## In2Si2O7 [Fd-3m], Pt substituting for In, 1 in 8
vdW-DF-C09 results
remark: doubtful: it includes the strain energy of another functional's geometry
substitutional energy: 4.2 eV

## Ag2BeSiTe4 [I-4]
LDA results
lowest photon energy hν with α ≥ 10 μm⁻¹: 1.596 eV
reflectance R at λ = 589 nm: 33.25 %
real refractive index (589 nm): 3.338
Im(ñ) at 589 nm: 1.088
real refractive index (193 nm): 1.464
Im(ñ) at 193 nm: 2.105

## CuPtBa2Sb2 [P-6m2], neutral Cu vacancy (VCu), simulation box of 24 atoms
GGA-PBEsol results
average DOS within approximately ±0.4 eV of the Fermi level: 0.481 states/eV per atom

## SnV2ZrSe8 [C2], two-dimensional crystal, 2-layer
rVV10 results
total magnetic moment per atom: 0.1 μB per atom

## Ga8PAs5Sb2 [Pmm2], Ge substituting for As (site 2 of 3), 1 in 10
MS1 results
calculated largest energy gap near the Fermi level: 0.342 eV
calculated HOMO-LUMO energy gap ΔE_HL: 0.000 eV

## Sr2Rh4CuSb3 [P-4m2], neutral Sr vacancy, 30-atom cell
vdW-DF3-opt1 results
average DOS within approximately ±0.4 eV of the Fermi level: 0.665 states/eV per atom

## RuNb5 [P4/mmm], (110)-oriented surface, 9.1 Å thin film
HISS results
calculated bandgap: 0.0 eV

## Ir7Fe [Fm-3m]
GGA-PBEsol results
unit-cell edge length a: 7.608 angstrom

## L10 AuCu [P4/mmm], (101) surface, 6.6 Å film
r²SCAN+SOC results
vacuum work function: 5.0 eV

## SnPdSe4, neutral Se vacancy (VSe) (next to 2 Pd and 1 Sn) in a sheet, simulation box of 36 atoms
HSEsol results
remark: doubtful
calculated largest energy gap near the Fermi level: 0.470 eV
calculated HOMO-LUMO energy gap ΔE_HL: 0.470 eV

## RhLiS2 [P-3m1]
HSE06 results
calculated bandgap: 1.9 eV

## Cd5ZnSe3Te3 [P3m1], neutral Se vacancy (site 2 of 3), 36-atom cell, from the pure elements
GGA-PBEsol results
formation energy: 3.1 eV

## AuFe2Zr3 [P4/mmm]
GGA-PBEsol results
c33: 227.4 GPa
c44: 45.68 GPa
polycrystalline Poisson's ratio ν (Hill average): 0.371
polycrystalline longitudinal sound velocity: 4.737 km/s
polycrystalline shear wave velocity: 2.142 km/s
θ_D from the mean sound velocity: 282.0 K

## PtCo5Mn6 [Immm]
GGA-PBEsol results
average DOS within approximately ±0.4 eV of the Fermi level: 0.783 states/eV per atom
spin polarization ratio near the Fermi energy: 71.73 %
maximum local spin moment: 2.973 μB

## Zr3HfS6Se2 [P2/m]
r²SCAN+D3(BJ) results
unit-cell edge length a: 6.392 angstrom
b-axis lattice constant: 3.695 angstrom
length of lattice vector c: 11.91 angstrom

## Pb3Cs4GeSb4 [Cm]
HSE06 results
crystal density: 5.665 g/cm^3
nearest-neighbor distance averaged over all atoms: 3.196 angstrom
unit-cell edge length a: 29.19 angstrom
b-axis lattice constant: 4.548 angstrom
length of lattice vector c: 7.853 angstrom
β angle of the conventional unit cell: 105.6 degrees